First-principles data

Compound, Space group, Case, Functional, Remark, Result
NiSi, Pnma, point defect Ag_Ni, PBEsol on r2SCAN geometries, not checked against measurements, solution energy (against bulk Ag and bulk Ni) 2.43 eV
AuAl2, Fm-3m, "Cl bound to the Au vacancy, Cl coordinated by 8 Al, vacancy formation energy included, Cl referenced to Cl2 gas and removed Au to elemental Au", RPBE on rescaled r2SCAN geometries, not checked against measurements, solution energy (without zero-point energy) 2.81 eV
Mo, Im-3m, point defect W_Mo, r2SCAN meta-GGA, not checked against measurements, solution energy (against bulk W) 0.00 eV
Ta2N, P-31m, "point defect Cu_N, energetically preferred inequivalent site, rich-limit μ set by the bulk elements or by vacancies forming spontaneously, secondary compounds excluded", r2SCAN meta-GGA, not checked against measurements, "solution energy (Ta-rich, Cu from bulk Cu) 3.23 eV; solution energy (N-rich, Cu from bulk Cu) 6.32 eV"
WSi2, I4/mmm, "point defect Au_W, chemical potentials bounded by the elemental phases or spontaneous vacancy formation, competing compounds not considered", PBEsol on r2SCAN geometries, not checked against measurements; may not be converged with the cell's size, "solution energy (W-rich, Au from bulk Au) 3.73 eV; solution energy (Si-rich, Au from bulk Au) 2.39 eV"
phosphosilicate glass (PSG) with P:Si = 1:8 (Si32P4O74 model), -, "one HF molecule, guest in the most stable position of one cell, its centre 2.23 Å from the nearest atom of the empty glass, nearest guest–host pair H–O at 1.48 Å", r2SCAN on r2SCAN+rVV10 geometries, not checked against measurements; the glass is a bond-switching model, "solution energy (from the free gas, negative if bound) -0.58 eV"
Si32C16O48H32 supercell representing OSG (SiCOH) with one CH2 bridge per three oxygen bridges, -, "one Cl2 molecule, guest in the most stable position of one cell, its centre 2.44 Å from the nearest atom of the empty glass, nearest guest–host pair Cl–H at 2.62 Å", r2SCAN on r2SCAN+rVV10 geometries, "not checked against measurements; the glass is a bond-switching model; for the intact gas, which may also react with the glass", "solution energy (from the free gas, negative if bound) -0.11 eV"
Pd, Fm-3m, "C–vacancy complex, C adjacent to 5 Pd, including the cost of creating the vacancy, diamond as the carbon source", r2SCAN meta-GGA, "not checked against measurements; run without spin, though r2SCAN would give the crystal moments; a site further from the vacancy may bind it more", solution energy (without zero-point energy) 1.54 eV
an extra Mo atom in amorphous SiBCN with 8% H, -, "charge +4, Fermi level at mid-gap, mean over cells' lowest sites", HSE06 on r2SCAN geometries, not checked against measurements; the glass is a bond-switching model; the guest binds to a flaw of the glass in some cells; the glass settled further in some cells, solution energy (against a free Mo atom) -0.14 eV
Pd2Si, P-62m, "N bound to the Si vacancy, the lowest of the inequivalent Si sites, N next to 1 Si and 3 Pd, host Si displaced off the lattice sites, including the vacancy's formation, N taken from N2 gas, removed Si referred to the pure element", PBEsol on rescaled r2SCAN geometries, "not checked against measurements; the whole cell distorts, so it may depend much on the cell's size", solution energy (without zero-point energy) 4.26 eV; solution energy (with zero-point energy from r2SCAN) 4.26 eV
CoSi2, Fm-3m, point defect Mg_i, PBEsol on r2SCAN geometries, not checked against measurements, solution energy (against bulk Mg) 1.39 eV
TiAlN2, I4_1/amd, "point defect Na_Al, chemically ordered alloy", RPBE on r2SCAN geometries, not checked against measurements, solution energy (against bulk Na and bulk Al) 1.54 eV
TaN, P-6m2, point defect Ru_Ta, PBEsol on r2SCAN geometries, not checked against measurements, solution energy (against bulk Ru and bulk Ta) 3.83 eV
"silicon oxycarbide (amorphous, 9 at% C, 0 at% H, model formula Si42C10O64)", -, "one H2 molecule, at one cell's lowest site, centred 3 Å from the nearest atom of the undisturbed glass, closest contacts H to O 2.71 Å and H to O 2.94 Å", r2SCAN on r2SCAN+rVV10 geometries, not checked against measurements; the glass is a bond-switching model, "solution energy (from the free gas, negative if bound) -0.05 eV"
Rh, Fm-3m, Ti on Rh's site, r2SCAN meta-GGA, not checked against measurements, solution energy (against bulk Ti) -2.63 eV
single In interstitial in silicon-rich amorphous SiN:H with 13% H content, -, "charge state +1, E_F at midgap, averaged over the lowest-energy site of each cell", HSE06 on r2SCAN geometries, not checked against measurements; the glass is a bond-switching model, solution energy (against a free In atom) -1.02 eV